Calculated properties

At the GGA-PBEsol level, V2NiCu (P4/mmm, no. 123) shows a compression modulus of 206 GPa.
At the BEEF-vdW level, Ta2AuAl (P4/mmm, no. 123) shows a compression modulus of 172 GPa.
At the GGA-PBEsol level, LaYInGa (P4mm, no. 99) shows a compression modulus of 62 GPa.
According to GGA-PBEsol, HfAu2Al (P63/mmc, no. 194) has a compression modulus of 158 GPa.
At the HSE level, BaSrLa2CoTe2O12 (R3, no. 146) shows a compression modulus of 108 GPa.
According to PET-OMat-S (machine-learned potential), ScSbSe (P4/nmm, no. 129) has a compression modulus of 53 GPa.
At the r²SCAN level, GdCuGe (P63/mmc, no. 194) shows a compression modulus of 93 GPa.
At the PET-OMAD-S (machine-learned potential) level, Sr3Mg2Zn7 (C2/m, no. 12) shows a compression modulus of 41 GPa.